scalar-relativistic LDA predicts that an isolated neutral Fe–Tc atom pair (lowest electronic state found, unrestricted calculation) (remark: unlike r2SCAN's) has a net number of unpaired spins (1.3 Å apart) of 1, a net number of unpaired spins (1.6 Å apart) of 1 and a net number of unpaired spins (2 Å apart) of 5.
scalar-relativistic r2SCAN predicts that an isolated neutral Ar–Bi atom pair (lowest electronic state found, unrestricted calculation) has a net number of unpaired spins (3.5 Å apart) of 3 and a net number of unpaired spins (3.75 Å apart) of 3.
scalar-relativistic Hartree-Fock gives an isolated neutral V–Tc atom pair (lowest electronic state found, unrestricted calculation) (remark: unlike r2SCAN's) a net number of unpaired spins (0.45 Å apart) of 2 and a net number of unpaired spins (0.5 Å apart) of 2.
scalar-relativistic ωB97M-V gives an isolated neutral He–Ba atom pair (lowest electronic state found, unrestricted calculation) (remark: unlike r2SCAN's) a net number of unpaired spins (0.1 Å apart) of 0.00, a net number of unpaired spins (0.2 Å apart) of 0.00, a net number of unpaired spins (0.25 Å apart) of 0.00, a net number of unpaired spins (0.3 Å apart) of 0.00, a net number of unpaired spins (0.7 Å apart) of 0.00 and a net number of unpaired spins (0.8 Å apart) of 0.00.
scalar-relativistic PBE0 gives an isolated pair of neutral Cr and Y atoms (lowest electronic state found, spin-unrestricted) (remark: unlike r2SCAN's) a net number of unpaired spins (0.3 Å apart) of 1 and a net number of unpaired spins (1.5 Å apart) of 3.
scalar-relativistic r2SCAN gives an isolated neutral Rb–Au atom pair (lowest electronic state found, unrestricted calculation) a net number of unpaired spins (1.5 Å apart) of 0.00, a net number of unpaired spins (1.6 Å apart) of 0.00, a net number of unpaired spins (1.8 Å apart) of 0.00, a net number of unpaired spins (2 Å apart) of 0.00, a net number of unpaired spins (2.2 Å apart) of 0.00 and a net number of unpaired spins (2.4 Å apart) of 0.00.
scalar-relativistic Hartree-Fock gives an isolated neutral H–Rb atom pair (lowest electronic state found, unrestricted calculation) (remark: unlike r2SCAN's) a net number of unpaired spins (1 Å apart) of 2.
scalar-relativistic r2SCAN predicts that an isolated neutral Rb–Bi atom pair (lowest electronic state found, unrestricted calculation) has a net number of unpaired spins (2.6 Å apart) of 2, a net number of unpaired spins (2.8 Å apart) of 2 and a net number of unpaired spins (3 Å apart) of 2.